Task: estimate the r2SCAN+rVV10 result for La3ScS6 in R-3.
Answer: modulus of rigidity 18 GPa and Young's modulus (Y) 50 GPa

Q: What does HSE06 give for baddeleyite-type ScOF?
A: The calculated bandgap is 6.4 eV.

Task: estimate the r²SCAN result for monoclinic rubidium sodium zinc oxide (RbNaZn3O4) in Cm, #8.
Answer: enthalpy of formation -1.6 eV/atom

Q: What does r²SCAN give for orthorhombic TmBO3 in Ama2, #40?
A: The modulus of rigidity is 45 GPa and the Young's modulus (Y) is 121 GPa.

Task: estimate the r²SCAN result for the (210) surface of ZnZrN2 in Pna21 (remark: perhaps lowered by a distortion).
Answer: surface formation energy 1.6 J/m²

Task: estimate the r2SCAN+rVV10 result for Zn2InSe4 in I-4.
Answer: calculated bandgap 0.0 eV

Q: What does r2SCAN+rVV10 give for orthorhombic Tl5Nb2S4Br9 in Immm, #71?
A: The density is 5.96 g/cm³, the E_compound − E_competing phases is 4 meV per atom and the cohesive energy E_c is 3.53 eV/atom.

Q: What does r²SCAN give for a (101) slab of tetragonal platinum indium germanide (PtInGe) in P4/nmm, #129?
A: The surface formation energy is 0.8 J/m².

Task: estimate the HSE06 result for monoclinic Ga3AsTeSe2 in Cm, #8.
Answer: calculated E_g (direct) 0.82 eV

Task: estimate the r2SCAN+D4 result for beta′-As2Te3.
Answer: modulus of rigidity 18 GPa and Young's modulus (Y) 44 GPa

Task: estimate the r²SCAN result for NaCl-type BaPo.
Answer: enthalpy of formation -1.9 eV/atom

Task: estimate the r²SCAN result for tetragonal TmSc2Bi intermetallic in P4/mmm, #123.
Answer: V/N 25 Å³ per atom

Task: estimate the HSE06+D3 result for α-S in Fddd, #70.
Answer: net spin moment 0.0 μB per atom

Task: estimate the r2SCAN+rVV10 result for rhombohedral zinc aluminum telluride (Zn3Al2Te6) in R3, #146.
Answer: enthalpy of formation -0.5 eV/atom

Task: estimate the r²SCAN result for AcMg2Cu in Cmcm.
Answer: V/N 25 Å³ per atom

Task: estimate the r²SCAN result for a (100) slab of tetragonal ordered In0.5Al0.5Se in I4/mcm, #140.
Answer: vacuum work function 5.2 eV

Task: estimate the r²SCAN result for monoclinic Cs2Na2B10O17 in C2/c, #15.
Answer: modulus of rigidity 25 GPa and Young's modulus (Y) 61 GPa

Q: What does r²SCAN give for monoclinic As2S2O9 in P2_1/c, #14?
A: The net spin moment is 0.0 μB per atom.

Task: estimate the linear response in r2SCAN result for LiAg3 in I4/mmm.
Answer: electron-phonon coupling constant λ 0.21

Q: What does r²SCAN give for monoclinic zinc chromium selenide (ZnCr5Se8) in C2/m, #12?
A: The density is 5.66 g/cm³, the E_compound − E_competing phases is 55 meV per atom, the cohesive energy E_c is 3.59 eV/atom and the density of states at the Fermi level is 0.16 per eV per atom.

Q: What does r²SCAN give for a (100) slab of orthorhombic Ti8Rh7Al15 intermetallic in Imm2, #44?
A: The surface formation energy is 2.1 J/m².

Task: estimate the r²SCAN result for tetragonal MgAl intermetallic in P4/mmm, #123.
Answer: net spin moment 0.0 μB per atom

Q: What does r²SCAN give for Ag2GeS3 in Cmc21?
A: The density is 4.76 g/cm³, the E_compound − E_competing phases is 5 meV per atom and the cohesive energy E_c is 3.38 eV/atom.
Experimentally, it has a density of 4.82 g/cm³ (orthorhombic, experimental).

Q: What does r²SCAN give for cubic Ti4O3N in Pm-3m, #221?
A: The modulus of rigidity is 111 GPa and the Young's modulus (Y) is 287 GPa.